Calculated properties

compound, space group, case, method, remark, ²⁹Si isotropic hyperfine coupling constant [MHz], ²⁹Si anisotropic hyperfine parameter b (with A∥ = a + 2b) [MHz]
diamond cubic Si, Fd-3m, "Y on Si's site, charge 0, spin 1/2, about C1 symmetry, nucleus: Si with 3 Si at 2.30 to 2.34 Å and 1 Y at 2.70 Å, 5.12 Å from the atom with the most spin", PBEsol on HSE06 geometries, sensitive to the k-mesh; the isotropic part lacks core polarization, -21.6, -12.3
β-N₄Si₃, -, "As on the N site (AsN), charge -3, spin 1/2, on the N site with 3 Si at a mean 1.74 Å, about C1 symmetry, nucleus: Si with 4 N at 1.71 to 1.75 Å, 5.29 Å from the atom with the most spin", HSE06 hybrid DFT, this charge is never the stable one; the isotropic part lacks core polarization, -15.0, -0.62
alpha-quartz SiO2, P3221, "P on Si's site next to interstitial O, charge 0, spin 1/2, about C2 symmetry, nucleus: Si with 4 O at 1.61 to 1.62 Å, 3.2 Å from the atom with the most spin, mean of 2 alike", r²SCAN on HSE06 geometries, the isotropic part lacks core polarization, 5.44, -0.47
4H-SiC, P63mc, "Mg on Si's site next to interstitial H, 4H polytype, charge 0, spin 1/2, on the quasi-cubic site of Si, about C1 symmetry, nucleus: Si with 4 C at 1.85 to 1.89 Å, 1.85 Å from the atom with the most spin, the higher in isotropic coupling's size of 2 such", HSE06 hybrid DFT, the isotropic part lacks core polarization, 31.2, -1.38
HfO₄Si, I4₁/amd, "H–vacancy defect pair (Hᵢ–Vac_Hf), charge 0, spin 1/2, about C1 symmetry, nucleus: Si with 4 O at 1.60 to 1.70 Å, 1.7 Å from the atom with the most spin", HSE06 hybrid DFT, this charge is never the stable one; the isotropic part lacks core polarization, 32.5, -1.00
N₂OSi₂, Cmc2₁, "vacancy–C defect pair (VN–CN), charge +3, spin 1/2, about C1 symmetry, nucleus: Si with 1 O at 1.56 Å, 1 N at 1.64 Å and 1 C at 1.75 Å, 1.75 Å from the atom with the most spin", DD-PBE0 on HSE06 geometries, the isotropic part lacks core polarization, 57.9, -2.47
zinc-blende SiGe, F-43m, "interstitial C, an ordered alloy, charge +1, spin 1/2, about C2v symmetry, nucleus: Si with 4 Ge at 2.38 to 2.40 Å, 5.39 Å from the atom with the most spin, mean of 4 alike", HSE06 hybrid DFT, "sensitive to the k-mesh; rough, as it's sensitive to the k-mesh; the isotropic part lacks core polarization", -8.67, -1.68